First-principles data

With r2SCAN, we obtain for Sn-site Sb in chalcopyrite ZnSnP2 (I-42d) (1/8 substitution) a lattice parameter a of 5.665 Å, a length of lattice vector c of 11.33 Å, a ⟨d⟩ from the doped site to its 4 NNs of 2.609 Å and a per-atom volume change ΔV/V_0 of 0.685 %.

With PBE, we obtain for a neutral Mo vacancy in TiMoN2 (P-6m2) (36-atom cell) a density of states within about 0.4 eV of the Fermi energy of 0.456 states/eV per atom.

Calculations on a freestanding sheet of SnSb2Te4 (R-3m) (2 layers thick) with r2SCAN yield an E_vac − E_VBM of 4.69 eV.

In experiments on bulk AlN (wurtzite, P63mc), the band gap is 6.28 eV (300 K). With HSE06@PBE, we obtain for the (11-20) surface of wurtzite AlN (9.4 Å slab) a calculated lowest direct bandgap of 4.225 eV.

With PBE, we obtain for a neutral Al vacancy in InGaAlSb3 (P3m1) (24-atom cell, from the pure elements) (remark: doubtful) a formation energy E_f of 1.90 eV.

Calculations on Ba2MnCoO6 (P-3m1) with PBEsol yield a magnetic moment of 0.20 μB per atom.

Calculations on CoAg3 (Pm-3m) with MACE-MPA-0 (machine-learned potential) (remark: not the ground state) yield a V/N of 16.5 Å³ per atom.

Calculations on P-site S (next to 4 Nb and 2 Ta) in TaNbP2 (Imm2) (+0.5% biaxial strain in the (010) plane ({100} in the parent tetragonal cell), 1/18 doping) with LDA yield a lattice parameter a of 3.275 Å, a b of 3.311 Å, a length of lattice vector c of 11.30 Å, a ⟨d⟩ from the doped site to its 6 NNs of 2.503 Å and a per-atom volume change ΔV/V_0 of -0.228 %.